Computed values

RPBE//rev-vdW-DF2 predicts that HI* + O* → OH* + I* on the aluminum-terminated (110) surface of Al<sub>3</sub>Ta (remark: the path may rise further; only an estimate, as no saddle converged) has an E<sub>TS</sub> − E<sub>IS</sub>, with the reactants adsorbed separately as the initial state of 0.02 eV.

transition-state theory on r2SCAN+rVV10 gives the reaction aniline → NHPh* + H* (by N-H scission) on amorphous MoO3 with 4.1 OH per nm² (a model of molybdenum's native oxide) (1.46 nm² cell, gas at 10 Pa) (remark: this method missed its lab check on sticking probabilities; a spin crossing wasn't calculated; an electron probably moves on adsorption; its electronic state is in doubt; one patch of a glass that a learned potential made; the adsorbed molecule is an ion; the path was followed in a higher electronic state; with estimated vibrations) a log₁₀ of the Arrhenius prefactor for the surface reaction starting from the adsorbed state, in s⁻¹, at 250 °C of 11.8 and a log10 of the rate constant from the adsorbed state in s⁻¹ at 250 °C of -1.4.

r2SCAN ΔSCF on r2SCAN+rVV10 geometries gives a C atom (bonded to H, O and 2 C) of intact adsorbed AlMe2(OiPr) on amorphous SiO<sub>2</sub> with 4.1 OH groups/nm² (at a coverage of 0.69/nm²) (remark: not checked against measurements; one small patch, and a learned potential made the glass; the surface is metastable, as it has a lower form; at best metastable, as a reacted form is lower) a ΔE<sub>B</sub>(C 1s) relative to C bound to H, O and 2 C in the free Me2Al(OiPr) molecule of 0.84 eV, an initial-state part of the C 1s shift (relative to C bonded to H, O and 2 C in gaseous AlMe2(OiPr)) of 1.53 eV and a final-state (screening) part of the C 1s shift (relative to C bonded to H, O and 2 C in gaseous AlMe2(OiPr)) of -0.69 eV.

ωB97M-V//ωB97X-D3(BJ) predicts that the gas-phase dissociation HCOOMe⁻ (in loosely held pieces) → CH3OCO⁻ + H (parent molecule: methyl formate) (remark: not checked against measurements; the ion is at best metastable) has an energy change on dissociation at 0 K of 2.64 eV.

HSE06 predicts that O<sub>C</sub>–O<sub>i</sub> in 4H-carborundum (4H polytype, charge +1, spin 1/2, on the hexagonal site of C, about Cs symmetry, nucleus: O with 1 C at 1.43 Å and 1 Si at 1.59 Å, part of the defect, 2.39 Å from the atom with the most spin) (remark: this charge is never the stable one) has a principal component of A(¹⁷O) with the smallest absolute value of -29.9 MHz, an oxygen-17 hyperfine interaction tensor eigenvalue with the middle absolute value of -30.0 MHz, a ¹⁷O A-tensor eigenvalue of largest magnitude of -40.0 MHz and a core contribution to the ¹⁷O Fermi contact term of 2.06 MHz.

LAK on r2SCAN geometries gives an O atom (bonded to 1 In and 3 Zn; to 1 Ga and 3 Zn without the defect; 2.61 Å from the defect) at an O vacancy (charge +2; the missing O was bonded to 1 In, 2 Ga and 1 Zn; nearest metals Zn at 2.0 Å, In at 2.1 Å, Ga at 2.2 Å, Ga at 2.3 Å and In at 3.7 Å) in non-crystalline In–Ga–Zn oxide with [In]:[Ga]:[Zn] = 3:1:2 (remark: such values missed their lab check; a learned potential made the glass; includes a lasting rearrangement of the glass) an electric quadrupole coupling constant C_Q of the O-17 nucleus of 4.52 MHz.

LDA predicts that tetragonal (P42/nmc) Hf0.5Zr0.5O2 with Ga on 12.5% of the cation sites and compensating vacancies on 3.12% of the O sites (clamped to the polar phase's (111) plane at -2% biaxial strain, in its own lowest orientation, one quasi-random Hf14Zr14Ga4O62 cell) (remark: not checked against measurements; the tetragonal cell is distorted, and is tetragonal only on average) has a theoretical electronic band gap (counting any defect levels) of 3.78 eV.

r2SCAN predicts that a V_O defect decorated with H and F in the vicinity of the a-SiO<sub>2</sub>-on-a-InGaZnO<sub>4</sub> interface (structural model 2) (d<sub>int</sub> = 6.6 Å (in a-InGaZnO<sub>4</sub>, from interface #1)) (remark: one site in one model; a nearby site is lower; a lower state of another sort isn't counted; a lower structure may be missing; not checked against measurements) has a binding energy (positive if bound) relative to a free H atom and a free F atom (charge +2 before and after) of 8.85 eV, a binding energy (positive if bound) relative to a free H atom and a free F atom (Fermi level at the VBM of amorphous InGaZnO4) of 8.85 eV and a binding energy (positive if bound) relative to a free H atom and a free F atom (Fermi level at mid-gap of amorphous InGaZnO4) of 8.85 eV.

r2SCAN+rVV10 predicts that Na adatom on a free-standing 1H-WSe<sub>2</sub> monolayer containing a single top-layer Se vacancy (adsorbed state for incidence from below) (remark: this method missed its lab check) has an atom height above the monolayer mid-plane of -3.77 Å.

rev-vdW-DF2//r2SCAN+rVV10 predicts that the reaction Ru(chd)(CO)3 → Ru(chd)(CO)2* + CO* (Ru(chd)(CO)3 = tricarbonyl(1,3-cyclohexadiene)ruthenium) at a full inhibitor layer of acetic acid (bound by AcOH → C2H3O2* + ½ H2; 5.6 per nm²) on bare TiN(100) (1.78 nm² cell) (remark: not checked against measurements; from a constrained structure, not a true saddle) has an apparent activation energy relative to the separated reactants of 3.54 eV and an increase in TS energy caused by the inhibitor, relative to the uninhibited surface, each at its best site of 4.00 eV.

r2SCAN+rVV10 predicts that a single Mg adatom on Ru(0001) (remark: this method missed its lab check on barriers; the program warned about an electronic state) has a lowest-barrier direction's hop activation energy of 0.064 eV.

HSE06 predicts that interstitial O in amorphous In-Ga-O with an In/Ga atomic ratio of 1/2 (site forming a peroxide in charge state 0, one O bonded to Ga (1.95 Å) and In (2.36 Å), the other to Ga (1.91 Å) and In (2.17 Å), Fermi level at the CBM, relative to ½O<sub>2</sub>) (remark: a learned potential made the glass; not checked against measurements, and a related check on crystals missed; one site in one model) has an energy required to form the defect in charge state 0 of 1.33 eV.

rev-vdW-DF2 gives monoclinic vanadium tetraphosphide (space group C2/c) a maximum phonon frequency without non-analytical term correction (NAC) of 482 cm^-1, a zero-point energy of 0.057 eV atom⁻¹ and a vibrational contribution to the molar entropy at 298 K, per mole of formula units of 97.6 J/(mol K).

RPA+rSE@PBEsol//r2SCAN+rVV10 predicts that SiH<sub>4</sub> on the (0001) face of β-Si<sub>3</sub>N<sub>4</sub> carrying 6.0 Si–H and 6.0 NH per square nanometre (non-dissociative adsorption, θ = 0.67 nm⁻²) (remark: not checked against measurements) has an adsorption energy E<sub>ads</sub> (negative = exothermic) of -0.21 eV.

ωB97M-V/C-PCM//B3LYP-D4 with no outer waters predicts that [Al(C<sub>2</sub>H<sub>3</sub>O<sub>2</sub>)<sub>2</sub>(H<sub>2</sub>O)<sub>4</sub>]⁺(aq) + C<sub>2</sub>H<sub>3</sub>O<sub>2</sub>⁻(aq) ⇌ [Al(C<sub>2</sub>H<sub>3</sub>O<sub>2</sub>)<sub>3</sub>(H<sub>2</sub>O)<sub>3</sub>](aq) + H<sub>2</sub>O (ligand, in any protonation state: acetate) (remark: the same calculation in ωB97M-V/SMD missed its lab check) has a decadic logarithm of the complexation constant at 25 °C of 14.6.

transition-state theory on r2SCAN+rVV10 gives the reaction Zr(NMe2)4 → C8H23N4Zr* + H* (by C-H scission; Zr(NMe2)4 = tetrakis(dimethylamido)zirconium) at a full inhibitor layer of butanethiol (bound by BuSH → C4H9* + S* + ½ H2; 2.7 per nm²), less one molecule per cell, on bare W(110) (1.48 nm² cell, gas at 10 Pa) (remark: not checked against measurements; from a constrained structure, not a true saddle; its electronic state is in doubt; other bonds change too; the top may be a constrained point on the way into the layer; with estimated vibrations) an Arrhenius E<sub>a</sub> of the reaction from the adsorbed state at 250 °C of 0.00 eV, a log₁₀ of the Arrhenius prefactor for the surface reaction starting from the adsorbed state, in s⁻¹, at 250 °C of 8.0 and a log10 of the rate constant from the adsorbed state in s⁻¹ at 250 °C of 8.0.

CCSD(T)//ωB97X-D3(BJ) predicts that the gas-phase dissociative electron attachment e⁻ + TiCl3(NHMe) → TiCl3 + NHMe⁻ (remark: not checked against measurements; some of this molecule's thresholds have a large triples correction) has a thermodynamic threshold (T = 0 K) of 3.06 eV.

r2SCAN predicts that an Mo atom inserted into amorphous Si<sub>2</sub>N<sub>2</sub>O (charge state +1, E<sub>F</sub> at midgap, averaged over the lowest-energy site of each cell) (remark: not checked against measurements; a learned potential made the glass; the guest binds to a flaw of the glass in some cells; the glass settled further in some cells) has an incorporation energy with respect to bulk Mo of 3.05 eV and a dissolution energy with respect to a free Mo atom of -2.56 eV.

PBEsol predicts that wurtzite-structure Al<sub>0.67</sub>Sc<sub>0.33</sub>N containing 4.17 at.% zinc and 4.17 at.% hafnium relative to total cations (unstressed single-domain crystal, disorder represented by a single Al<sub>28</sub>Sc<sub>16</sub>Hf<sub>2</sub>Zn<sub>2</sub>N<sub>48</sub> quasirandom cell) (remark: not checked against measurements) has a piezoelectric modulus e<sub>33</sub> of 2.95 C m⁻², a piezoelectric modulus e<sub>31</sub> of -0.77 C m⁻², a piezoelectric modulus e<sub>15</sub> of -0.24 C m⁻² and an e<sub>31</sub>,eff of a substrate-clamped thin film of -3.18 C m⁻².

HSE06 + Boltzmann transport with a constant mean free path predicts that D022 HfGa3 (space group I4/mmm) (r2SCAN structure) (remark: the same calculation in r2SCAN missed its lab check; the mean Hall coefficient's sign depends on the scattering that is assumed) has a low-field Hall coefficient R<sub>0</sub> for H ∥ a at T = 295 K of 2.31 ×10⁻¹⁰ m³/C, a weak-field ordinary Hall constant at 295 K for a c-axis field (positive if hole-like) of 2.32 ×10⁻¹⁰ m³/C and a direction-averaged initial slope dρ_H/dB of the ordinary Hall resistivity at 295 K (negative if electron-like) of 2.32 ×10⁻¹⁰ m³/C.

transition-state theory on optB88-vdW//r2SCAN+rVV10 predicts that Mo(C6H6)2 adsorbed on bare C54-TiSi2(001) (1.57 nm² cell) (remark: not checked against measurements; a lower, reacted state exists; a structure isn't fully relaxed; the slab has a lower form) has an Arrhenius activation energy of molecular desorption at 250 °C of 0.86 eV, a common logarithm of k<sub>des</sub> in s⁻¹ for the molecularly adsorbed species leaving intact at 150 °C of 5.8, a common logarithm of k<sub>des</sub> in s⁻¹ for the molecularly adsorbed species leaving intact at 250 °C of 7.8, a common logarithm of k<sub>des</sub> in s⁻¹ for the molecularly adsorbed species leaving intact at 350 °C of 9.1 and a common logarithm of k<sub>des</sub> in s⁻¹ for the molecularly adsorbed species leaving intact at 450 °C of 10.0.

HSE06 on r2SCAN geometries gives an O atom (bonded to 3 In and 1 Ga; 3.67 Å from the defect) at an O vacancy holding one H (charge +1; as H on metal; the missing O was bonded to 3 In and 1 Ga; nearest metals Ga at 1.9 Å, In at 2.5 Å, In at 2.5 Å, In at 2.6 Å and Ga at 3.3 Å) in InGaZnO<sub>4</sub> in a low-density amorphous state at 5.53 g/cm³ (remark: such values missed their lab check; a learned potential made the glass) an electric quadrupole coupling constant C_Q of the O-17 nucleus of 1.57 MHz.

LAK on r2SCAN geometries gives an O atom (bonded to 2 In and 1 Zn; to 1 In, 1 Ga and 1 Zn without the defect; 2.05 Å from the defect) at an O vacancy holding one H (charge -1; as H on metal; the missing O was bonded to 1 In, 1 Ga and 1 Zn; nearest metals In at 1.7 Å, In at 2.0 Å, In at 2.3 Å, Zn at 2.3 Å and Zn at 3.7 Å) in non-crystalline In–Ga–Zn oxide with [In]:[Ga]:[Zn] = 5:1:6 (remark: such values missed their lab check; a learned potential made the glass; the structure isn't a minimum in HSE06; metals trap two of the electrons, and in HSE06 such forms are almost never as stable as charge +1) an electric quadrupole coupling constant C_Q of the O-17 nucleus of 3.55 MHz.

B2GP-PLYP-D3(BJ)//ωB97X-D3(BJ) gives gas-phase negative ion formation via e⁻ + CuCl(PF<sub>3</sub>) → Cu(PF<sub>3</sub>)⁻ + Cl (remark: not checked against measurements) a thermodynamic threshold (T = 0 K) of 3.73 eV.